First-principles data

compound & space group & case & theory & remark & result \\
\hline
ordered PbTe$_{0.5}$S$_{0.5}$ & P4/mmm, tetragonal & neutral Te-on-Pb antisite (next to 2 S and 4 Te), supercell of 32 atoms & PBEsol & doubtful: the moment doesn't fit the electron count, so bands are partly filled on this k-mesh & net spin magnetic moment per cell 0.520 μB; maximum local spin moment 0.110 μB \\
ordered Ge$_{0.0625}$Si$_{0.9375}$ & Cm, monoclinic & neutral vacant Si site (site 12 of 15), supercell of 48 atoms & WC & doubtful: the moment doesn't fit the electron count, so bands are partly filled on this k-mesh & net spin magnetic moment per cell 0.995 μB; maximum local spin moment 0.177 μB \\
defect chalcopyrite cadmium gallium selenide & - & neutral vacant Ga site (site 1 of 2), supercell of 35 atoms & PBEsol & doubtful & net spin magnetic moment per cell 1 μB \\
defect chalcopyrite CdGa2S4 & I-4 & neutral Cd vacancy, 35-atom cell & PBE+D3 & - & net spin magnetic moment per cell 2 μB; maximum local spin moment 0.372 μB \\